Computed values

CuLaS₂ (112̄0) in P3m1, 10.1 Å film by r2SCAN+rVV10 -> calculated band-gap energy 1.72 eV
CoSeS (001) in P2₁3, 5.6 Å film by v2-sregTM -> valence band maximum below the vacuum level 5.03 eV
CrKCs₂Br₆ (110) in Fm3̄m, 7.9 Å film by HSE06 -> total magnetic moment per atom 0.30 μB per atom
In2Ga4P5Sb in Cm, neutral Ga vacancy (site 4 of 4), 36-atom cell by HSE06 (remark: doubtful: differences from other cells or methods may come from unequal k-meshes, smearings or other settings) -> calculated largest Eg near the Fermi energy 1.000 eV, total magnetic moment per cell 1 Bohr magnetons, maximum spin magnetic moment on a single atom 0.144 Bohr magnetons